gas-phase ligand-exchange reaction SiH₂I₂ + SiCl(CH₃)₃ → SiHClI₂ + SiH(CH₃)₃; ωB97X-D3(BJ); length of the reacting Si–H bond in the first reactant: 1.48 angstrom; Mayer bond order of the first reactant's reacting silicon–hydrogen bond: 0.94; Hirshfeld atomic charge on silicon in reactant 1: 0.24 e; internuclear distance of the reacting Si–Cl bond in the second reactant: 2.08 angstrom; Si–Cl Mayer bond order in the second reactant (reacting bond): 1.09; silicon partial charge in reactant 2 (Hirshfeld scheme): 0.39 e
Si–O bond cleavage by H₃PO₄ in the low-k organosilicate cluster model Si(CH₃)(OH)₂-OSiH₃ in aqueous solution, 1 extra explicit H2O, etchant concentration 1 mol/L, stepwise via adduct; LC-ωPBE-D3(BJ)/SMD//B3LYP-D4 (remark: this method missed its lab check); maximum Gibbs energy rise from the reactants or any minimum to a later transition state at 25 °C: 91.4 kJ/mol; log₁₀(k_TST/s⁻¹) per bond (25 °C, [etchant] = 1 M): -3.2
C-type (bixbyite) Y₂O₃(111) without adsorbates, surface Y atom (bonded to 5 O, and to O of the adsorbate; 0.8 Å below the adsorbate-free surface's top heavy atom; one of 2 alike) beside reacted MeOH (split into CH3O (on Y) and H (on O)), areal coverage of 0.52 per square nanometer; r2SCAN ΔSCF on r2SCAN+rVV10 geometries (remark: its lab check passed, but had no case like this; its calibration, in a metal, may not carry over; other products may be lower; less sure for a transition metal in a compound); Y 3d5/2 BE (vs. E_vac of the adsorbate-free surface, one-point calibration to experiment): 161.05 eV
clean Si(100)-p(2×2) with buckled dimers, O atom (bonded to Mo, and to Si of the surface; O-Mo 1.83 Å, O-surface Si 1.74 Å) of intact adsorbed MoO2Cl2, areal coverage of 0.85 per square nanometer; r2SCAN+rVV10 (remark: at best metastable, as a reacted form is lower); height above the topmost non-hydrogen atom of the adsorbate-free surface: 0.9 angstrom
the reaction HI* + Cl* → HCl* + I* on Ir(111) precovered with 7.8 Cl per nm², 1.03 nm² cell; harmonic transition-state theory on RPBE//rev-vdW-DF2 (remark: the layer rearranges into a higher form than its reference, and a lower one may exist; the barrier may be too high, as the path starts above the reactants' lowest state; the search may have missed a lower arrangement of the layer); log10 of the forward rate coefficient in s⁻¹ per surface site at 200 °C, for unit coverages of the reactants: 0.6; log10 of the forward rate coefficient in s⁻¹ per surface site at 300 °C, for unit coverages of the reactants: 2.6; log10 of the forward rate coefficient in s⁻¹ per surface site at 400 °C, for unit coverages of the reactants: 4.0; log10 of the reverse rate constant in s⁻¹ at 300 °C, per site at unit coverages: -9.7
neutral aqueous hydrolysis of In(OH)₂(H₂O)–AsH₂ (a cluster mimicking InAs) at the In–As bond, no added explicit waters, c(etchant) = 1 mol dm⁻³, via hydrolysis; PBE0-D3(BJ)/SMD//B3LYP-D4 (remark: this method missed its lab check; the change with temperature is unreliable; the metal has fewer neighbors than in many solids, so may react far more easily than its film; the metal may hold too few waters; ωB97M-V's barriers on metals are below measured ones); log10 of the reaction rate per bond in 1/s from the Eyring equation for pure water at 80 °C: -3.0; log10 of the reaction rate per bond in 1/s from the Eyring equation for pure water at 160 °C: -1.1
anatase TiO₂ (I4₁/amd), Sn(Ti) defect, net spin moment: 1 μB for charge +1, 0 μB for charge 0; HISS (remark: such values missed their lab check); vertical transition energy for radiative electron capture, initial charge state +1: 1.80 eV
amorphous In-Ga oxide (In:Ga = 1:2), O atom (bonded to 2 In and 1 Ga; 3.47 Å from the defect) at an O vacancy (charge 0; the missing O was bonded to 2 In and 1 Ga; nearest metals Ga at 1.6 Å, In at 1.7 Å, In at 2.7 Å, In at 2.9 Å and Ga at 3.4 Å); HSE06 on r2SCAN geometries (remark: such values missed their lab check; a learned potential made the glass); ¹⁷O QCC (C_Q): 6.35 MHz
bare Ag(111), ordered monolayer of the phosphonic acid C18H39O3P (R-PO(OH)2 → RPO3* + H2, R = octadecyl), 3.47 molecules per nm², 1 per cell; rev-vdW-DF2 (remark: this kind of calculation missed its lab check); monolayer thickness (top atom of the uncoated surface to top atom of the molecules, excluding H): 17.9 angstrom
NH₃* on PhEt-covered Ru(101̄5) (1.8 PhEt nm⁻²), 1.69 nm² cell, PhEt: ethylbenzene; rev-vdW-DF2 (remark: this method missed its lab check on clean surfaces); adsorption energy ΔE_ads (exothermic negative): -0.95 eV
substitutional rhenium on an tantalum site in a-Ta₅₀N₃₂O₁₈, sample mean, one value per site; RPBE on r2SCAN geometries (remark: not checked against measurements; a learned potential made the glass); E_f of the substitutional defect relative to bulk Re and bulk Ta: 1.24 eV
amorphous In-Ga-Zn oxide (In:Ga:Zn = 1:4:1), 11 non-hydroxyl O atoms (those within 4 Å of the defect) at interstitial H (charge +1; as a hydroxyl; nearest metals Ga at 2.5 Å, Ga at 2.5 Å, Ga at 2.8 Å, Ga at 2.8 Å and In at 3.0 Å); r2SCAN (remark: not checked against measurements; a learned potential made the glass; without the cell's charged background, about 0.2 eV higher per unit of positive charge); mean O 1s ΔBE (initial state, same atoms, defective minus defect-free): 0.09 eV
an Al vacancy near the interface of pseudomorphic Al0.5Ga0.5N on GaN(0001), 6.0 Å into the Al0.5Ga0.5N from interface 2, the N face, (000-1), of GaN against Al0.5Ga0.5N, at a site bonded to 4 N; HSE06 (remark: one site in one model; a metastable level; a broken-symmetry spin state; this method missed its lab check); vertical charge transition level above the GaN VBM (charge +1 → 0): 0.88 eV; lattice relaxation energy following the vertical +1 → 0 transition: 0.37 eV; vertical charge transition level above the GaN VBM (charge 0 → +1): 0.14 eV; lattice relaxation energy following the vertical 0 → +1 transition: 0.37 eV; mass-weighted structural difference between the equilibrium geometries in charge states +1 and 0: 1.4 amu^½ Å
RuO2 (P42/mnm), S migration by the interstitial mechanism, in the fastest direction, nearly isotropic, under 1 bar of S2, as if the solution stayed dilute and no compound formed; r2SCAN + harmonic transition-state theory (remark: not checked against measurements; run without spin, though r2SCAN would give the crystal moments; a lower path may have been missed); base-10 logarithm of the permeability in atoms per meter per second at 100 °C: -44.6; base-10 logarithm of the permeability in atoms per meter per second at 400 °C: -17.2; base-10 logarithm of the permeability in atoms per meter per second at 800 °C: -4.3
reconstructed OH-terminated amorphous InGaZnO₄ after addition of HF at 5.2 per nm², recoil ejection of ZnF from the surface, kick away from the surface along its normal, on ZnF as a whole incl. bridging ligands, 3 Zn-O, 1 Zn-F and 1 F-Zn anchoring bonds, Zn 3.80 Å below the topmost atom, 1.16 nm² cell, 0 K; r2SCAN (remark: a learned potential made the glass); mean Bader charge on the bonded F neighbors before the kick: -0.79 e; mean Bader charge on the bonded O neighbors before the kick: -1.27 e; mean Bader charge on the bonded Zn neighbors before the kick: 1.40 e
Nb₃Al (Pm3̄n), freestanding nanowire (growth direction [110], diameter 0.58 nm), 11 atoms per unit cell, composition Al₃Nb₈, T = 300 K, transport along the wire axis; RPBE on rescaled r2SCAN geometries (remark: not checked against measurements; partly reconstructed from the ideal cut; functionals differ widely on its moments; very sensitive to the Fermi level); Sharvin conductance: 0.808 G₀; ballistic conductance per unit cross-sectional area: 0.234 ×10¹⁵ S/m²; area-normalized ballistic conductance relative to bulk: 0.237; σ/σ_bulk in the constant relaxation time approximation with τ = τ_bulk: 0.126; majority-spin ballistic conductance fraction G_maj/(G_maj + G_min): 61 %
the gas-phase ion-pair formation e⁻ + Mg(EtCp)(OH) → Mg(EtCp)⁺ + OH⁻ + e⁻; ωB97M-V//ωB97X-D3(BJ) (remark: not checked against measurements); 0 K thermochemical threshold energy: 9.31 eV
hydroxylated α-Al₂O₃(0001) with a bridging OH density of 15.3 nm⁻², band of the rock of CH3 bonded to Si (the highest in wavenumber of 3 such; one mode per cell) at the reacting site after the step O-H* + O-SiMe2(NMe2)* → (O)2SiMe2* + HNMe2 (earlier: SiMe2(NMe2)2 binds at O-H and loses NMe2 as HNMe2), 1.4 nm² per periodic cell; r2SCAN+rVV10 (remark: not checked against measurements; the product may have lower forms); absolute IR intensity A per cell (E-field perpendicular to the surface): 0.0 km/mol
N vacancy with added O near the interface of SiO2 on Si3N4 (model 2), within non-crystalline Si₃N₄, 0.0 Å from interface no. 1; TASK (remark: one site in one model; the same calculation in HSE06 missed its lab check); ε(+1/0) − E_VBM, a-Si₃N₄: 1.51 eV; ε(0/-1) − E_VBM, a-Si₃N₄: 2.74 eV
amorphous oxide with a metal composition of In:Ga:Zn = 10:1:1, O atom (of a hydroxyl; neighbours In at 2.15 Å (which has 5 O), In at 2.16 Å (5 O), In at 2.33 Å (6 O); H at 0.968 Å; 0.97 Å from the defect) at interstitial H (charge +1; as a hydroxyl; nearest metals In at 2.7 Å, In at 2.7 Å, In at 2.9 Å, Zn at 3.1 Å and In at 3.1 Å), 1 eV broadening applied, energy calibrant: measured ZnO peak; LAK with a full core hole on r2SCAN geometries (remark: such values missed their lab check; a learned potential made the glass); oxygen K-edge XAS onset (0.25 Mb cross-section threshold): 533.63 eV; center of gravity of the O K-edge absorption from 528 to 548 eV: 539.37 eV; energy of the 1st of 3 peaks in the oxygen K-edge X-ray absorption spectrum: 535.5 eV; position of the 2nd of 3 oxygen K-edge absorption peaks: 538.8 eV; O K-edge photoabsorption peak location (no. 3 of 3): 541.4 eV
monoclinic HfO2 (P21/c), Sr on Hf's site next to W on Hf's site, charge +1, spin 1/2, about C1 symmetry; r2SCAN on HSE06 geometries (remark: this charge is never the stable one); summed spin population Σρ(Hf): -0.03 electrons; summed spin population Σρ(O): 1.01 electrons; summed spin population Σρ(Sr): 0.02 electrons; summed spin population Σρ(W): 0.00 electrons
oxygen vacancy with incorporated hydrogen near the interface between amorphous Al₂O₃ and the amorphous SiO₂ beneath it, within non-crystalline Al₂O₃, 0.5 Å from interface no. 2; TASK (remark: one site in one model; shallow levels aren't counted; the passivant doesn't stay bonded at the defect; includes a wider rearrangement of the stack; probably a metastable form; its depth differs with its charge); q(E_F = E_VBM), a-Al₂O₃: 3 e; stable charge q with the Fermi energy at the amorphous Al₂O₃ conduction-band edge: -1 e
Cl loss from Si₂Cl₆* to give SiCl₂SiCl₃* and Cl* on the Si-terminated (111) facet of NiSi₂ already carrying 15.6 Si adatoms per nm², slab cell with a surface area of 1.15 nm²; harmonic transition-state theory on optB88-vdW//rev-vdW-DF2 (remark: the same calculation in rev-vdW-DF2 missed its lab check on clean surfaces' barriers; may be too fast, as any rise to the separated fragments isn't counted); log10 of the forward rate constant in s⁻¹ at 200 °C: 6.1; log10 of the forward rate constant in s⁻¹ at 300 °C: 7.2; log10 of the forward rate constant in s⁻¹ at 400 °C: 8.0; log10 of the fraction of gas-phase collisions with the surface that lead to reaction at 300 °C: -5.0
monoclinic (P21/c) HfO2 with Ba on 3.12% of the cation sites and Mo on 3.12% of the cation sites, stress-free, one quasi-random Hf30BaMoO64 cell; HSE06 (remark: not checked against measurements); calculated band gap E_g (counting any defect levels): 2.8 eV